Simulation summary

formula & symmetry & method & result & observed \\
\hline
Ca$_2$BiMnO$_6$ (calcium bismuth manganese oxide) & P2$_1$/c & HSE06 & computed minimum direct energy gap 1.42 eV; calculated density 5.97 g/cm^3; E$_{hull}$ (compound itself excluded from the hull) 74 meV per atom & - \\
LiNiP$_3$O$_9$ & R3 & r2SCAN+U & computed minimum direct energy gap 5.12 eV & - \\
weberite-type Gd$_3$NbO$_7$ & Cmcm & HSE06 & computed minimum direct energy gap 4.55 eV & - \\
MgAl2SiN4 & Pc & HSE06 & computed minimum direct energy gap 5.47 eV & - \\
PtIn$_6$Ga$_2$O$_8$ (platinum indium gallium oxide) & Fm$\bar{3}$m & HSE06 & computed minimum direct energy gap 1.63 eV & - \\
Cd2MnTe3 & I-4m2 & HSE06 & computed minimum direct energy gap 2.15 eV; computed E$_g$^SOC 1.95 eV & - \\
Ni4TiGeO8 & F-43m & r²SCAN & computed minimum direct energy gap 2.33 eV & - \\
BaPdS2 & Cmcm & HSE06 & computed minimum direct energy gap 1.31 eV; computed E$_g$^SOC 1.31 eV & - \\
periclase (magnesium monoxide) & - & HSE06 & computed minimum direct energy gap 6.54 eV & band gap 7.77 eV \\
LiSnSe$_2$ (lithium tin selenide) & Cm & HSE06 & computed minimum direct energy gap 2.19 eV & - \\
hawleyite (cadmium monosulfide) & - & HSE06 & computed minimum direct energy gap 2.10 eV; calculated density 4.70 g/cm^3; E$_{hull}$ (compound itself excluded from the hull) -429 meV per atom & band gap 2.42 eV (sphalerite, 298 K), density 4.82 g/cm³ (cubic) \\
C$_3$O$_6$N$_8$ & P2$_1$2$_1$2 & r2SCAN+D4 & computed minimum direct energy gap 2.73 eV & - \\